First-principles data

- C26H40FeN2O2 (P-1), 57Fe Mössbauer spectrum: r2SCAN+rVV10 isomer shift against α-iron (Fe) 0.44 mm/s, quadrupole splitting (Fe) 2.12 mm/s, field gradient Vzz (Fe) 12.7 ×10²¹ V/m², field gradient's asymmetry (Fe) 0.04